Computed values

At the HSE06 ΔSCF on r2SCAN+rVV10 geometries level, a Ta atom (bonded to 4 N, and to Si of the surface) of intact adsorbed Ta(NtBu)(NEt2)3 on bare Si(100) p(2×2) surface with tilted dimers (surface coverage 0.42 nm⁻²) (remark: its lab check passed, but had no case like this; its calibration, in a metal, may not carry over; at best metastable, as a reacted form is lower; less sure, as electrons probably drifted into a level that the hole pulls down; less sure for a transition metal in a compound) shows an EB(Ta 4f7/2) (adsorbate-free surface E_vac = 0, calibrated to one experimental line) of 29.46 eV.
At the PBEsol ΔSCF on r2SCAN+rVV10 geometries level, a surface Ta atom (bonded to 10 Ta, and to O of the adsorbate; 0.1 Å above the adsorbate-free surface's top heavy atom; one of 3 alike) beside reacted CO2 (split into CO (on Ta) and O (on Ta)) on bare Ta(110) slab (surface coverage 0.81 nm⁻²) (remark: other products may be lower) shows an EB(Ta 4f7/2) (EF = 0, calibrated to one experimental line) of 22.19 eV and a tantalum 4f7/2 core-electron binding energy shift (ΔCEBE) from the same level in the substrate of 0.62 eV.